Calculated properties

With GGA-PBEsol, we obtain for a neutral helium interstitial in Cr₂Ru intermetallic (Fd-3m) (24 atoms per supercell) a DOS within ~0.4 eV of E_F of 0.791 states/eV per atom.
Calculations on Ta3HfO8 (Pmmm) with TPSS yield a DOS within ~0.4 eV of E_F of 0.397 states/eV per atom.
Calculations on neutral antisite silver on the yttrium sublattice (site 2 of 2) in Y₃Pd₁₂Ag intermetallic (P4/mmm) (32 atoms per supercell) with MS-B86bl yield a DOS within ~0.4 eV of E_F of 0.778 states/eV per atom.
With HSE12s, we obtain for ScZrN₂ (scandium zirconium nitride) (P4/mmm) a DOS within ~0.4 eV of E_F of 0.179 states/eV per atom.
With r2SCAN+rVV10, we obtain for the neutral lead self-interstitial in shandite-type Pd₃Pb₂Se₂ (28 atoms per supercell) a DOS within ~0.4 eV of E_F of 0.268 states/eV per atom.
Calculations on a neutral palladium-site vacancy in Ti₈Ru₃Pd intermetallic (P4/mmm) (48 atoms per supercell) with r2SCAN+SOC yield a DOS within ~0.4 eV of E_F of 0.919 states/eV per atom.
With r²SCAN, we obtain for a neutral Ge vacancy (site 1 of 3) in Ca2Pt3PdGe4 (P-4m2) (30-atom cell) a DOS within ~0.4 eV of E_F of 0.488 states/eV per atom.
Calculations on a neutral C vacancy (site 3 of 3) in Zr2Ti3C5 (R-3m) (40-atom cell) with HSE06 yield a DOS within ~0.4 eV of E_F of 0.144 states/eV per atom.
With GGA-PBEsol, we obtain for neutral antisite molybdenum on the tungsten sublattice (site 2 of 2) in NbW₄MoC₆ (niobium tungsten molybdenum carbide) (P-6m2) (48 atoms per supercell) a DOS within ~0.4 eV of E_F of 0.279 states/eV per atom.
Calculations on a neutral Zr vacancy (10-fold site) in ZrSb (Cmcm) (36-atom cell) with HSEsol yield a DOS within ~0.4 eV of E_F of 0.475 states/eV per atom.
With r²SCAN, we obtain for a neutral platinum-site vacancy (site 1 of 7) in Pt₁₁In₅ intermetallic (P2/m) (32 atoms per supercell) a DOS within ~0.4 eV of E_F of 0.409 states/eV per atom.
With rVV10, we obtain for TaWSe₃Te (P3m1) a DOS within ~0.4 eV of E_F of 0.444 states/eV per atom.
Calculations on substitutional lead on the tin site in K₂NbSnO₆ (potassium niobium tin oxide) (Fm-3m) (1 out of 4) with HLE17 yield a DOS within ~0.4 eV of E_F of 0.572 states/eV per atom.
Calculations on a neutral titanium-site vacancy (next to 1 Al, 8 Ru and 5 Ti) in Ti₅Ru₈Al₃ intermetallic (P2/m) (32 atoms per supercell) with HSE06 yield a DOS within ~0.4 eV of E_F of 0.408 states/eV per atom.
Calculations on Tl6Cd2BiSb (Pm) with HSE06 yield a DOS within ~0.4 eV of E_F of 0.431 states/eV per atom and a maximum zone-centre vibrational frequency of the computational cell of 82.28 cm^-1.
With optB88-vdW, we obtain for TaW3S7Se (Pm) a DOS within ~0.4 eV of E_F of 0.270 states/eV per atom.
Calculations on substitutional hafnium on the palladium site in delafossite PdCoO₂ (R-3m) (1 out of 7) with r²SCAN yield a DOS within ~0.4 eV of E_F of 0.209 states/eV per atom.
Calculations on substitutional palladium on the iridium site (next to 1 Fe and 7 Ga) in FeIr₆Ga₅ intermetallic (C2/m) (1 out of 12) with GGA-PBEsol yield a DOS within ~0.4 eV of E_F of 0.492 states/eV per atom, a spin polarization near the Fermi level of -33.86 %, a total spin magnetic moment of the cell of 7.643 μB and a maximum site-projected spin moment of 3.092 μB.
Calculations on ZrSnS3Te (Cm) with r2SCAN+D3(BJ) yield a DOS within ~0.4 eV of E_F of 0.151 states/eV per atom.
Calculations on substitutional hafnium on the niobium site in CrTa₂NbC₄ (chromium tantalum niobium carbide) (R3m) (1 out of 4) with GGA-PBEsol yield a DOS within ~0.4 eV of E_F of 0.437 states/eV per atom, a spin polarization near the Fermi level of 20.31 %, a total spin magnetic moment of the cell of 6.345 μB and a maximum site-projected spin moment of 1.557 μB.
Calculations on HfTiCu₂Ge₄ (hafnium titanium copper germanide) (P4mm) with optPBE-vdW yield a DOS within ~0.4 eV of E_F of 0.415 states/eV per atom.
Calculations on Mo3Cu (Pm-3n) with GAM yield a DOS within ~0.4 eV of E_F of 0.936 states/eV per atom, a modulus of rigidity (Hill average) of 105.6 GPa, an isotropic Young's modulus in the Voigt–Reuss–Hill (VRH) scheme of 273.7 GPa, a C11 of 444.0 GPa, a C12 of 113.4 GPa and a C44 of 77.63 GPa.
With r²SCAN, we obtain for Y₃PS₂ (P-3m1) a DOS within ~0.4 eV of E_F of 0.351 states/eV per atom.
With GGA-PBEsol, we obtain for a neutral Si vacancy in TiCuGeSi (P4/nmm) (32-atom cell) a DOS within ~0.4 eV of E_F of 0.486 states/eV per atom.
Calculations on Ta2CrFe3 (R-3m) with r²SCAN yield a DOS within ~0.4 eV of E_F of 0.807 states/eV per atom, a spin polarization near the Fermi level of 32.04 % and a maximum site-projected spin moment of 2.325 μB.
Calculations on Mg₃ZrCu₄ intermetallic (R-3m) with GGA-PBEsol yield a DOS within ~0.4 eV of E_F of 0.443 states/eV per atom.
With HSE06, we obtain for a neutral Rh vacancy (site 3 of 3) in WIrRh2 (Amm2) (32-atom cell) a DOS within ~0.4 eV of E_F of 0.453 states/eV per atom.
Calculations on CoNb₂Se₆ (cobalt niobium selenide) (C2/m) with r2SCAN+rVV10 yield a DOS within ~0.4 eV of E_F of 0.497 states/eV per atom.
With HSE12, we obtain for neutral antisite cobalt on the iron sublattice (next to 4 B, 1 Co, 7 Fe and 3 Mn) in MnFe₆CoB₄ (manganese iron cobalt boride) (Cmm2) (36 atoms per supercell) a DOS within ~0.4 eV of E_F of 0.243 states/eV per atom, a spin polarization near the Fermi level of -7.71 %, a total spin magnetic moment of the cell of 63.49 μB and a maximum site-projected spin moment of 3.409 μB.
Calculations on neutral antisite tungsten on the tantalum sublattice (6-fold site) in TaWS₃Te (P1) (24 atoms per supercell) with MS2 yield a DOS within ~0.4 eV of E_F of 0.369 states/eV per atom.
Calculations on a neutral oxygen interstitial in Ag₆GaAl intermetallic (P4/mmm) (32 atoms per supercell) with N12 yield a DOS within ~0.4 eV of E_F of 0.280 states/eV per atom.
With r²SCAN, we obtain for substitutional hafnium on the zirconium site (6-fold site) in Zr₃AlN₂ (zirconium aluminum nitride) (P6₃/mmc) (1 out of 24) a DOS within ~0.4 eV of E_F of 0.410 states/eV per atom.